Q: What does DFT-LDA give for C38H22 (space group P2_1/c) (at 1 GPa) (remark: doubtful)?
A: The electron effective mass m* is 2.79 m0.

Task: estimate the DFT-LDA result for C4H12Br2CuN20 (space group P4nc) (remark: doubtful).
Answer: electron effective mass m* 8.97 m0

Q: What does TM give for BaCuZn2 (space group Cmcm) (remark: doubtful: it includes the strain energy of another functional's geometry)?
A: The formation enthalpy is -0.09 eV per atom.

Q: What does r2SCAN0 give for SbGaO2Se (space group P4mm)?
A: The absorption edge at α = 10 μm⁻¹ is 3.855 eV, the reflectance R at λ = 589 nm is 20.80 %, the real refractive index (589 nm) is 2.677, the 589 nm extinction coefficient is 0.000, the real refractive index (193 nm) is 2.583 and the 193 nm extinction coefficient is 1.772.

Task: estimate the TASK result for Ba2GaNbO6 (space group P4/mmm) (-2.4% uniaxial strain along [100]) (remark: doubtful).
Answer: hole effective mass (harmonic mean over directions) 1.481 m0

Q: What does r²SCAN give for Mg3Zn3S5Se (space group P1) (+1.2% uniaxial strain along [100])?
A: The electron effective mass m* is 0.23 m0.

Task: estimate the r²SCAN result for Zr5C4O (space group Immm).
Answer: a-axis lattice constant 3.320 Å, unit-cell edge length b 4.673 Å, cell parameter along the c axis 16.65 Å, volumetric mass density 6.688 g/cm³ and ⟨d_NN⟩ 2.293 Å

Task: estimate the r2SCAN+rVV10 result for Fe2WCSn (space group P4/mmm) (-2% biaxial strain in the (001) plane).
Answer: calculated electronic band gap 0.00 eV

Task: estimate the DFT-LDA result for HfVSn2S8 (space group P3m1) (-0.5% biaxial strain in the (0001) plane) (remark: doubtful: the smearing may have much effect on the result).
Answer: magnetic moment per atom 0.09 μB/atom

Q: What does HSE give for CuGa4AlTe8 (space group P-42m) (+3% uniaxial strain along [001], other dimensions held)?
A: The calculated electronic band gap is 0.99 eV.

Q: What does DFT-LDA give for cubic LaAlO3 (space group Pm-3m) (-2% biaxial strain in the (001) plane)?
A: The strain energy E_s is 12.56 meV atom⁻¹ and the mean in-plane normal stress in the tension-positive convention is -9.592 GPa.

Task: estimate the r²SCAN result for ZrSi (space group Cmmm).
Answer: formation enthalpy -0.56 eV per atom
Experiment gives ZrSi (phase not stated) a formation enthalpy of -155 kJ/mol (298 K).

Task: estimate the r2SCAN+D3(BJ) result for C6H12AgN2O8 (space group P-1).
Answer: a-axis lattice constant 4.642 Å, unit-cell edge length b 6.449 Å, cell parameter along the c axis 9.112 Å, volumetric mass density 2.201 g/cm³, ⟨d_NN⟩ 1.156 Å and shortest H–neighbor distance in the first coordination shell 0.978 Å

Q: What does GGA-PBEsol give for Zr4SnC2Se (space group P-6m2) (-2.25% biaxial strain in the (0001) plane)?
A: The calculated electronic band gap is 0.00 eV.

Q: What does HSE give for CsSiS3 (space group P-1)?
A: The calculated electronic band gap is 3.33 eV.

Q: What does HSE give for RbAgHgTe2 (space group I-4m2)?
A: The calculated direct gap E_g,dir is 0.924 eV.

Task: estimate the PBEsol+DMFT result for Mo3Rh (space group Pm-3n).
Answer: largest lasting magnetic moment of any d shell in the paramagnetic regime 0.146 μB, largest instantaneous d-shell moment m_inst 1.781 μB and quasiparticle mass enhancement 1.169

Q: What does r²SCAN give for SrTa2O6 (space group C2/m) (remark: doubtful)?
A: The hole effective mass (harmonic mean over directions) is 1.274 m0.

Task: estimate the HSE06+D3 result for ScBr2I (space group C2/m) (+1.2% biaxial strain in the (001) plane).
Answer: cell volume per atom 35.4 Å^3/atom

Task: estimate the MS2 result for PtGe3S4 (space group Pmmm).
Answer: average DOS within approximately ±0.2 eV of the Fermi level 0.325 states/eV per atom

Task: estimate the optB88-vdW result for NiPtCuAl3 (space group Pmm2) (remark: doubtful: it includes the strain energy of another functional's geometry).
Answer: formation enthalpy -0.29 eV per atom

Q: What does r2SCAN+rVV10 give for ScBN2 (space group P-6m2) (on the lattice of AlBN2)?
A: The ⟨d_NN⟩ is 1.736 Å and the ⟨d_NN⟩ (Sc site, 3-fold coordination) is 1.821 Å.

Q: What does vdW-DF give for TiNb2Mn3 (space group P4/mmm) (remark: doubtful: the average over energy may be far from the value at the Fermi level itself, and can even change the other way)?
A: The average DOS within approximately ±0.2 eV of the Fermi level is 0.729 states/eV per atom.

Q: What does r²SCAN give for ZnGa3AsTe4 (space group P1)?
A: The hole effective mass (harmonic mean over directions) is 0.248 m0.